Computed values

lithium indium telluride (LiInTe2) (space group P-3m1), at 4 GPa by PBEsol => lowest zone-center optical phonon frequency (negative if imaginary) 101.2 cm-1
ZrGa2Al3 (space group P-4m2) by SevenNet-0 (machine-learned potential) (remark: doubtful: the cell is unstable against strain in DFT) => elastic stiffness c11 108.2 GPa, elastic stiffness c12 76.72 GPa, elastic stiffness c13 56.53 GPa, elastic stiffness c33 138.8 GPa, elastic stiffness c44 -2.60 GPa
cesium tin antimonide (Cs2SnSb2) (space group Ibam) by rev-vdW-DF2 => E_form -0.41 eV per atom
ordered Mg0.5Zn0.5Se0.5S0.5 (space group I41md) by LDA => theoretical band-gap energy 0.41 eV